Within PET-OMat-S (machine-learned potential), Fe5Pt4Mn (P4/mmm, #123) is found to have a lowest zone-center optical phonon frequency (negative if imaginary) of 45.82 cm⁻¹. Cs4RbLiO2Se (P4/mmm, #123) was studied in SevenNet-l3i5 (machine-learned potential), where its lowest zone-center optical phonon frequency (negative if imaginary) equals 12.17 cm⁻¹. Within PET-OMat-S (machine-learned potential), NbRh4Al (F-43m, #216) is found to have a lowest zone-center optical phonon frequency (negative if imaginary) of -136.3 cm⁻¹. Within PET-MAD-S 1.6 (machine-learned potential), Sc2Au4Cd3 (P-3m1, #164) is found to have a lowest zone-center optical phonon frequency (negative if imaginary) of 33.98 cm⁻¹.